Computed values

gaseous RuF2(OH)⁺ (triplet, cation of: difluoro(hydroxo)ruthenium) was studied in r²SCAN-D4//ωB97X-D3(BJ) (remark: the singlet is spin-contaminated, so the true gap is probably about twice this), where its singlet–triplet electronic energy gap (ES − ET) equals 0.27 eV.

Within r²SCAN+rVV10, P21/c ZrO2 with 3.12% of the cations replaced by C (σ = 0, single SQS configuration, Zr31CO64) (remark: not checked against measurements) is found to have a mean high-frequency relative permittivity of 4.79.

HCl on fluorinated cubic bixbyite In2O3(111) at 10.1 F nm⁻² (adsorbed without dissociation, 0.56/nm²) was studied in r²SCAN+rVV10 (remark: one of several forms of this termination; at best metastable, as a reacted form is lower in r2SCAN+rVV10), where its net Bader charge of the adsorbate equals 0.04 e and its shift in the local vacuum level above the surface upon adsorption equals -0.10 eV.

Within r²SCAN-D4//ωB97X-D3(BJ), the gas-phase ion-pair dissociation e⁻ + Si(CF3)F → Si(CF3)⁺ (rearranged) + F⁻ + e⁻ (remark: not checked against measurements) is found to have a minimum energy thermochemically required for the reaction at 0 K of 9.62 eV.

Within HISS, the point defect Y_{La} in hexagonal La2O3 (spin state with total moment 1 μB for defect charge +1 and 0 μB for defect charge 0) (remark: the host itself traps this carrier about as well; this method missed its lab check) is found to have a (0/+) level relative to the valence band maximum of 0.94 eV and a (0/+) level's depth below the conduction band minimum of 4.95 eV.

Within r²SCAN+rVV10, a parallel bilayer of MoS2 with its upper layer shifted 5/12 of the cell's long diagonal from AbA AbA stacking (at +1% biaxial strain, sites lettered from the bottom, anions in capitals, AbA BcB is at 1/3) (remark: not checked against measurements) is found to have an energy measured from that of the AbA BcB registry of 8.60 meV per unit cell, a van der Waals gap (distance between facing atomic planes) of 3.152 Å and an electrostatic potential step Δφ across the slab (vacuum above minus below) of -37.0 mV.

a wurtzite GaN(0001) capacitor with shorted CoAl(110) electrodes (8-cation-layer film, CoAl electrodes (CsCl structure) strained to the film's lattice, monodomain, sharp interfaces) was studied in r²SCAN+rVV10 (remark: not checked against measurements), where its out-of-plane polarization at the film center normalized to the bulk value equals 101 %.

Within LAK on r²SCAN geometries, SnO2 (P42/mnm) heavily doped with Mo to 1.7×10²¹ cm⁻³ (6.25% substitution of Sn) (regularly spaced neutral dopants, constrained to the pristine r2SCAN cell, no SO coupling) (remark: not checked against measurements) is found to have a VBM shift upon doping, with host-core alignment of 0.005 eV, an unfolded spectral weight of the valence band maximum of 100 %, a proportion of the VBM wavefunction residing on Mo of 0.0 %, a VBM spin splitting (minority − majority) of 0.009 eV, a host-core-aligned shift of the conduction band minimum (CBM) with doping of 0.219 eV and a conduction-band-edge spectral weight after doping of 94 %.

An ordered monolayer of the alkyne C14H26 (R-C≡CH → RCC* + ½ H2, R = dodecyl) on clean Ru(0001) (coverage 4.54 molecules nm⁻², 2 per surface cell) was studied in BEEF-vdW on rev-vdW-DF2 geometries (remark: not checked against measurements), where its average reaction energy per adsorbate (uncoated surface and gas as reference, negative = favourable) equals -2.71 eV and its bare-surface work function Φ0 equals 5.23 eV.

a free-standing (100) film of 4 cation layers cut from body-centred tetragonal (P42/mnm) ZnO (indices based on a 5.5 × 5.5 × 3.3 Å unit cell, bare surfaces) was studied in r²SCAN+rVV10 (remark: not checked against measurements; the k-mesh can miss a band edge), where its mean IE of the two faces equals 5.80 eV, its Eea averaged over the two sides equals 4.44 eV and its calculated bandgap energy (counting any surface states) equals 1.4 eV.

Within DFT-HSE06, HfO2 with the monoclinic P21/c structure, Sr acceptors on 6.25% of the cation sublattice, O-site vacancies (3.12%) providing charge compensation (σ = 0, single SQS configuration, Hf30Sr2O62) is found to have a ⟨ε^S⟩, static relative permittivity of 17.5, a minimum principal value of the static relative permittivity tensor at fixed strain of 15.3, an intermediate principal clamped static permittivity ε^S of 18.3 and a largest principal static dielectric constant at fixed strain of 18.9.

Within r²SCAN-D4//ωB97X-D3(BJ), the gas-phase dissociative ionization e⁻ + SiF2(NHtBu) → SiF(NHtBu) + F⁺ + 2 e⁻ (remark: not checked against measurements) is found to have a minimum energy thermochemically required for the reaction at 0 K of 22.31 eV.

V_OH defect (one H inside an O vacancy) in a-In-Ga-Zn-O with In:Ga:Zn = 1:1:2 (charge state 0, H bonded to Zn (1.77 Å) and In (1.93 Å), closest O 2.65 Å away from H) was studied in DFT-r2SCAN (remark: a learned potential made the glass), where its net atomic charge of H from Bader analysis equals -0.46 e.

Within DFT-r2SCAN, wz-Al0.67Sc0.33N with a cation-site B concentration of 8.33% (Al28Sc16B4N48 SQS (one configuration), (0001) film strained biaxially by -3%, homogeneous +P to -P or reverse switching through the layered hexagonal structure) (remark: the same calculation in r2SCAN+rVV10 missed its lab check; real films switch at far lower fields) is found to have an ideal coercive field from the steepest point of the switching energy profile, forward of 32.9 MV/cm and an intrinsic coercive field for backward switching, from the steepest slope of the energy path of 30.9 MV/cm.

Within rev-vdW-DF2//r²SCAN+rVV10, WCl5 on clean Si(100)-p(2×2) with buckled dimers (adsorbed without dissociation, 0.85/nm²) (remark: the same calculation in r2SCAN+rVV10 missed its lab check; at best metastable, as a reacted form is lower in r2SCAN+rVV10) is found to have an adsorption energy E_ads (negative = exothermic) of -2.34 eV.

(Ba, Ta) co-doped anatase TiO2 (1 Ba_Ti + 2 Ta_Ti in 16 f.u.) (lowest-energy configuration found, zero stress, space group P1) was studied in DFT (LDA) (remark: not checked against measurements), where its calculated bandgap energy equals 1.7 eV.

the gas-phase dissociation SiH(OEt)2 → SiH(OEt) + OEt was studied in CCSD(T)//ωB97X-D3(BJ) (remark: not checked against measurements; a structure keeps a stray imaginary mode), where its bond dissociation energy at 0 K equals 3.32 eV.

Within r²SCAN+rVV10, a polar o-phase (Pca21) ZrO2 (111) film with 5 layers of metal ions and vacuum on both sides (polar c axis, -3% in-plane biaxial strain, 1 OH⁻ on the P+ face and 1 H⁺ on the P− face per 43 Å²) (remark: not checked against measurements; sensitive to the arrangement of H) is found to have a difference in vacuum energy level, positively poled face minus negatively poled face of -0.08 eV.

monolayer puckered SnSe (free-standing) containing Bi_Se was studied in r²SCAN+rVV10 (remark: such values missed their lab check), where its (0/+) level relative to the valence band maximum equals 0.20 eV, its (0/+) level's depth below the conduction band minimum equals 1.19 eV, its position of the +1/0 defect transition level relative to E_vac equals -4.46 eV, its (−/0) level relative to the valence band maximum equals 0.53 eV, its (−/0) level's depth below the conduction band minimum equals 0.86 eV and its position of the 0/-1 defect transition level relative to E_vac equals -4.12 eV.

the reaction AlHI* → AlH* + I* on Mo(110) was studied in rev-vdW-DF2 (remark: this method missed its lab check; an adsorbate has partly split), where its Ea from the adsorbed reactant equals 0.02 eV.

RuAl [Pm-3m] (under a constant hydrostatic tension of 2 GPa, in tension along [111], other stresses relaxed, stress and strain counted from the hydrostatic state) was studied in RPBE (remark: past the first instability in r2SCAN), where its true tensile stress σ at ε = 15% equals 19.8 GPa, its true tensile stress σ at ε = 17.5% equals 19.9 GPa, its true tensile stress σ at ε = 20% equals 19.5 GPa, its true tensile stress σ at ε = 22.5% equals 19.6 GPa, its true tensile stress σ at ε = 25% equals 19.7 GPa and its true tensile stress σ at ε = 27.5% equals 19.6 GPa.

Within DFT-r2SCAN, an O atom (bonded to 3 In and 1 Zn; 2.67 Å from the defect) at an O vacancy (charge +2; the missing O was bonded to 1 In and 2 Zn; nearest metals Zn at 2.2 Å, Zn at 2.3 Å, In at 2.4 Å, Zn at 3.1 Å and In at 3.1 Å) in amorphous 2:1:3 indium-gallium-zinc oxide (remark: not checked against measurements; a learned potential made the glass; without the cell's charged background, about 0.2 eV higher per unit of positive charge; with the core hole its sign may differ) is found to have an initial-state oxygen 1s core-electron binding energy minus its mean value in the film without defects of 0.14 eV and an O 1s binding energy shift in the initial-state approximation, relative to the same atom without the defect of 0.17 eV.

Within DFT-r2SCAN, an O atom (bonded to 3 In and 1 Zn; 2.77 Å from the defect) (the 3rd highest in shift of 3 such) at interstitial H (charge -1; as H on metal; nearest metals In at 2.0 Å, In at 2.0 Å, Zn at 2.4 Å, Zn at 2.8 Å and In at 3.6 Å) in amorphous 5:1:3 indium-gallium-zinc oxide (remark: not checked against measurements; a learned potential made the glass; usually not the lowest form at this charge; without the cell's charged background, about 0.2 eV higher per unit of positive charge; with the core hole its sign may differ) is found to have an initial-state oxygen 1s core-electron binding energy minus its mean value in the film without defects of -0.21 eV and an O 1s binding energy shift in the initial-state approximation, relative to the same atom without the defect of -0.01 eV.

Within DFT (LDA), TiO2:Be (anatase, 1 Be_Ti and 1 Be_int in 16 formula units) (lowest-energy config. found, stress = 0, SG P1, ideal anatase axes, a ≤ b, single domain, const. strain, T = 0 K) (remark: the same calculation in r2SCAN+rVV10 missed its lab check; the cell is polar, so this may be a frozen ferroelectric's response) is found to have a Tr(ε_static)/3 of 36.2, a static dielectric tensor component εaa of 36.9, a total (electronic + ionic) dielectric constant along b of 48.4 and a c-axis static dielectric constant of 23.3.